[r2SCAN] Ga₃AsP₂O₁₂ (space group C2), biaxially strained by -1.6% in the (001) plane: lattice parameter a = 8.498 angstrom, b = 4.815 angstrom, lattice parameter c = 11.31 angstrom, ρ = 3.863 g/cm^3, mean nearest-neighbour (NN) spacing = 1.624 angstrom, distance from oxygen to the closest atom in its first coordination shell = 1.528 angstrom
[PBEsol] CoAg (space group R3̄m), moments aligned ferromagnetically: lattice parameter a = 2.670 angstrom, lattice parameter c = 13.32 angstrom, ρ = 10.10 g/cm^3, mean nearest-neighbour (NN) spacing = 2.670 angstrom
[PBE] Al2NP (space group P3m1), -1.2% uniaxial strain along [1-100]: lattice parameter a = 3.460 angstrom, lattice parameter c = 5.802 angstrom, ρ = 2.710 g/cm^3, mean nearest-neighbour (NN) spacing = 2.031 angstrom, distance from phosphorus to the closest atom in its first coordination shell = 2.255 angstrom, longest center-to-vertex distance in the P coordination polyhedron = 2.370 angstrom
[PBEsol] luzonite-type In3GaAs4 (space group P-43m): lattice parameter a = 5.983 angstrom, ρ = 5.535 g/cm^3, mean nearest-neighbour (NN) spacing = 2.539 angstrom, distance from gallium to the closest atom in its first coordination shell = 2.485 angstrom, longest center-to-vertex distance in the Ga coordination polyhedron = 2.485 angstrom
[PBEsol] InGaSb2 (space group P3m1), at 6 GPa: lattice parameter a = 4.294 angstrom, lattice parameter c = 7.137 angstrom, ρ = 6.237 g/cm^3, mean nearest-neighbour (NN) spacing = 2.609 angstrom, distance from antimony to the closest atom in its first coordination shell = 2.571 angstrom, longest center-to-vertex distance in the Sb coordination polyhedron = 2.725 angstrom
[PBE] Ga₃Al₃NAs₅ (space group Pmm2), biaxially strained by +1.6% in the (001) plane: lattice parameter a = 3.996 angstrom, b = 3.996 angstrom, lattice parameter c = 16.27 angstrom, ρ = 4.338 g/cm^3, mean nearest-neighbour (NN) spacing = 2.396 angstrom, distance from gallium to the closest atom in its first coordination shell = 2.192 angstrom
[PBE] Fe2Pt3Pd3 (space group Cmmm), at 20 GPa: lattice parameter a = 7.610 angstrom, b = 7.578 angstrom, lattice parameter c = 3.787 angstrom, ρ = 15.45 g/cm^3, mean nearest-neighbour (NN) spacing = 2.676 angstrom, average distance from the Pd site to its 12 nearest neighbors = 2.682 angstrom
[PBE+D3(BJ)] ZrReS₃Te (space group P3m1), biaxially strained by +1.2% in the (0001) plane: lattice parameter a = 3.433 angstrom, lattice parameter c = 12.40 angstrom, ρ = 6.578 g/cm^3, mean nearest-neighbour (NN) spacing = 2.533 angstrom, distance from tellurium to the closest atom in its first coordination shell = 2.924 angstrom, longest center-to-vertex distance in the Te coordination polyhedron = 2.924 angstrom